First-principles data

r²SCAN gives Ca₂Au₈Sn (C2/m) an E_f of -0.45 eV per atom.
r2SCAN+rVV10 predicts that C2H2O4 (Pbca) has an electron effective mass m_e* along the c direction of 1.2 m0, an effective mass of electrons along the crystallographic a axis of 2.8 m0 and an effective mass of electrons along the crystallographic b axis of 3.1 m0.
r2SCAN+rVV10 predicts that C₂H₂KN₉ (P2₁/c) has a single-crystal elastic constant C11 of 91.3 GPa, a single-crystal elastic constant C12 of 13.8 GPa, a single-crystal elastic constant C13 of 9.6 GPa, a single-crystal elastic constant C22 of 25.0 GPa, a single-crystal elastic constant C23 of 16.5 GPa and a single-crystal elastic constant C33 of 23.3 GPa.
r2SCAN+U predicts that wolframite-type MnMoO4 (P2/c) has a band gap pressure coefficient of -35.7 meV/GPa, a calculated hydrostatic deformation potential of the gap (dE_g/dlnV) of 4.54 eV, a calculated direct-gap volume deformation potential a_V of 5.18 eV, a logarithmic derivative of the magnetic moment with respect to volume of 0.11 and a bulk modulus B of 127 GPa.
r²SCAN predicts that RbCoTiS₃ (P2₁/m) has a S 3p PDOS per atom integrated over occupied states of 4.8 and a sulfur 3p band centre (filled states only, valence band top at zero) of -3.62 eV.
r²SCAN gives Ba2ZrO3 (Immm) an optical dielectric constant (real part, 633 nm) of 4.0 and an imaginary permittivity ε″ at 633 nm of 3.0.
r²SCAN gives Hf₂Pt₃Au₃ (R32) an optical dielectric constant (real part, 633 nm) of 8.8 and an imaginary permittivity ε″ at 633 nm of 22.
r²SCAN gives TiNbMoRh (P4mm) an imaginary part of the interband dielectric function at 0.5 eV of 92, an imaginary part of the interband dielectric function at 0.75 eV of 68, an imaginary part of the interband dielectric function at 1 eV of 57, an imaginary part of the interband dielectric function at 1.25 eV of 53, an imaginary part of the interband dielectric function at 1.5 eV of 48 and an imaginary part of the interband dielectric function at 2 eV of 40.
r2SCAN+rVV10 predicts that BaAu₂GeTe₂Se₂ (C2) has a d_NN(Ge–Se) of 2.39 angstrom, a d_NN(Au–Se) of 2.48 angstrom, a d_NN(Au–Te) of 2.60 angstrom and a d_NN(Ba–Se) of 3.43 angstrom.
r²SCAN gives ZrVAl (Amm2) a first-neighbor distance r(V–V) of 2.45 angstrom, a first-neighbor distance r(Al–Al) of 2.59 angstrom, a d_NN(V–Al) of 2.59 angstrom, a d_NN(Zr–Al) of 3.06 angstrom and a d_NN(Zr–V) of 3.06 angstrom.
r²SCAN gives La2NiAg (P4/mmm) an optical dielectric constant (real part, 633 nm) of -1.3 and an imaginary permittivity ε″ at 633 nm of 18.
r2SCAN+rVV10 gives CsBiHgTe₃ (Cmcm) a Cs 5p PDOS per atom integrated over occupied states of 6.0, a cesium 5p band centre (filled states only, valence band top at zero) of -8.28 eV, a Bi 6s PDOS per atom integrated over occupied states of 2.0, a bismuth 6s band centre (filled states only, valence band top at zero) of -10.42 eV, a Bi 6p PDOS per atom integrated over occupied states of 2.5 and a Hg 5d PDOS per atom integrated over occupied states of 10.
r²SCAN predicts that Ca₂AlSi₂ (Immm) has a first-neighbor distance r(Si–Si) of 2.43 angstrom, a d_NN(Al–Si) of 2.63 angstrom and a d_NN(Ca–Si) of 3.08 angstrom.
r²SCAN predicts that Zr₈NiCu₃ (P4/mmm) has an electric field gradient V_zz at Ni of -2.75 ×10²¹ V/m², a η_Q(Ni) of 0.00, an abs(C_Q) for Ni of 10.8 MHz and a highest NQR transition frequency for Ni of 5.38 MHz.
r²SCAN predicts that Pd₆BiSe₂ (I4mm) has a density of states at the Fermi energy including spin-orbit interaction of 0.65 per eV per atom.
r²SCAN gives Ba3Sr3Zn2In (P-62m) an average volume per atom of 41.1 A^3/atom.
r²SCAN gives Gd₂Ni₂In (Cmmm) an orbital-resolved DOS at E_F for Gd 5d (eV⁻¹ per Gd atom) of 0.58, an orbital-resolved DOS at E_F for Gd 4f (eV⁻¹ per Gd atom) of 0.034, an orbital-resolved DOS at E_F for Ni 3d (eV⁻¹ per Ni atom) of 0.43, an orbital-resolved DOS at E_F for In 5s (eV⁻¹ per In atom) of 0.043 and an orbital-resolved DOS at E_F for In 5p (eV⁻¹ per In atom) of 0.46.
r²SCAN predicts that HfTiPdAg (P4mm) has a G of 62.2 GPa, a Young's modulus (Y) of 161 GPa, a lateral contraction ratio ν of 0.29, a crystallographic density D_x of 10.5 g/cc, a bulk modulus B of 130 GPa and a universal elastic anisotropy index of 0.94.
r²SCAN gives SrAgPoF (P4/nmm) an E_f of -2.02 eV per atom.
r²SCAN predicts that Mn₃GeC (Cmcm) has a worst-axis ρ_0λ of 54.5 ×10⁻¹⁶ Ω m².
r²SCAN predicts that Na2TlSbF6 (R3) has an E_f of -2.56 eV per atom.
r²SCAN gives Mg₆PdAu₅ (Immm) a single-crystal elastic constant C44 of 58.8 GPa, a single-crystal elastic constant C55 of 14.9 GPa and a single-crystal elastic constant C66 of 59.3 GPa.
HSE predicts that CsZnTiCl6 (C2) has a calculated energy gap of 2.84 eV.
r2SCAN+rVV10 predicts that C₂H₅N₃NaO₄PS (P-1) has a m_e* at 7° from b of 2.1 m0, a conduction-band effective mass at 29° from [10−1] of 11 m0 and a conduction-band effective mass at 14° from [101] of 17 m0.
r²SCAN predicts that BaCu₃O₄ (Cmmm) has a ratio of bulk to shear moduli (K/G) of 2.17, a longitudinal sound velocity of 5.11 km/s, a shear sound velocity of 2.73 km/s, an average sound speed v_avg of 3.05 km/s, a T_D of 368 K and a minimal lattice thermal conductivity (k_min) of 0.97 W m⁻¹ K⁻¹.
r²SCAN predicts that Rb₇Au₅H₂ (Immm) has an orbital-resolved DOS at E_F for Au 5d (eV⁻¹ per Au atom) of 0.007 and an orbital-resolved DOS at E_F for H 1s (eV⁻¹ per H atom) of 0.020.
r²SCAN predicts that MgPt₆Al (P4/mmm) has a d_NN(Pt–Al) of 2.73 angstrom, a first-neighbor distance r(Pt–Pt) of 2.73 angstrom and a d_NN(Mg–Pt) of 2.77 angstrom.
r²SCAN predicts that taaffeite (Mg₃BeAl₈O₁₆) has a CBM effective mass of 0.41 m0.
r²SCAN gives Mg3Ag4Ge (I4/mmm) an orbital-resolved DOS at E_F for Ag 4d (eV⁻¹ per Ag atom) of 0.030, an orbital-resolved DOS at E_F for Ge 4s (eV⁻¹ per Ge atom) of 0.055 and an orbital-resolved DOS at E_F for Ge 4p (eV⁻¹ per Ge atom) of 0.47.
r2SCAN+U gives CsBe₂UCl₈ (R-3) a calculated energy gap of 2.67 eV.
r2SCAN+rVV10 shifted to the HSE06 gap predicts that Cs₂RuCl₅F (I4mm) has a calculated offset of the absorption onset above the band gap of 1.24 eV, a lowest photon energy with direct absorption coefficient α_dir ≥ 10 μm⁻¹ of 3.35 eV, an optical absorption coefficient for vertical transitions at a wavelength of 589 nm of 0.030 per μm and an ideal solar conversion efficiency of a 0.5 micron thick PV cell without phonon-assisted absorption of 2.4 %.
r2SCAN+rVV10 predicts that As₂Se (P-3m1) has a single-crystal elastic constant C11 of 125 GPa, a single-crystal elastic constant C12 of 37.8 GPa, a single-crystal elastic constant C13 of 26.3 GPa, a single-crystal elastic constant C33 of 29.0 GPa, a single-crystal elastic constant C44 of 23.0 GPa and a single-crystal elastic constant C14 of -13.5 GPa.